Simulation summary

According to PBEsol on r2SCAN geometries, Co in an interstitial position ($\mathrm{Co_{i}}$) in MoN (molybdenum mononitride) (Pnma, No. 62) (remark: not checked against measurements; the perfect host can distort, which makes this less sure) has an impurity formation energy of Co with μ_Co = E$_{bulk}$(Co) of 3.42 eV. At the PBEsol on rescaled r2SCAN geometries level, F trapped at a vacancy of Al in AuAl2 (Fm-3m) (F next to 1 Al, including the vacancy's formation, F taken from HF with release of H2, removed Al referred to the pure element) (remark: not checked against measurements) shows an energy of solution ΔE$_{sol}$ (ZPE not included) of 2.19 eV. According to RPBE on r2SCAN geometries, a substitutional Si impurity at the Nb site ($\mathrm{Si_{Nb}}$) in Nb$_{2}$N (diniobium nitride) (P-31m, No. 162) (remark: not checked against measurements) has an E$_{sol}$(Si), μ_Si = E$_{bulk}$(Si), μ_Nb = E$_{bulk}$(Nb) of 2.53 eV. According to PBEsol on r2SCAN geometries, a substitutional Si atom ($\mathrm{Si_{Mo}}$) in Mo (molybdenum) (Im-3m, No. 229) (remark: not checked against measurements) has an impurity formation energy of Si with μ_Si = E$_{bulk}$(Si) of -0.77 eV. At the r2SCAN+rVV10 level, one Ne atom in bond-switching model of amorphous SiO$_{2}$ at normal density (lowest-energy solute site in one amorphous cell, centred 3.1 Å from the nearest atom of the solute-free host, minimum solute–host separation r(Ne–O) = 3.10 Å) (remark: not checked against measurements; the glass is a bond-switching model) shows an E(host + dissolved gas) − E(host) − E(free gas) of -0.17 eV and a vibrational zero-point contribution to the solution energy E$_{sol}$ of 0.01 eV. According to RPBE on r2SCAN geometries, a substitutional Si impurity at the C site ($\mathrm{Si_{C}}$) in Ta$_{2}$C (tantalum hemicarbide) (P-3m1, No. 164) (element-rich limits at μ$_{i}$ = μ$_{i}$(pure element) or where a vacancy formation energy reaches zero, other compounds neglected) (remark: not checked against measurements) has a Si impurity formation energy in the Ta-rich limit, referenced to bulk Si of 1.98 eV and a Si impurity formation energy in the C-rich limit, referenced to bulk Si of 3.97 eV. According to PBEsol on rescaled r2SCAN geometries, O trapped at a vacancy of B in TiB2 (P6/mmm) (O next to 1 B, including the vacancy's formation, O taken from O2 gas, removed B referred to the pure element) (remark: not checked against measurements) has an energy of solution ΔE$_{sol}$ (ZPE not included) of 2.40 eV and a ZPE-corrected solution energy (ZPE from r2SCAN) of 2.45 eV. According to DFT-r2SCAN, Na on Ti's site in Ti5Si3 (P63/mcm) (the lowest of the inequivalent sites, rich limits set by the pure elements or spontaneous vacancies, ignoring other compounds) (remark: not checked against measurements) has a Na impurity formation energy in the Ti-rich limit, referenced to bulk Na of 2.92 eV and a Na impurity formation energy in the Si-rich limit, referenced to bulk Na of 1.62 eV.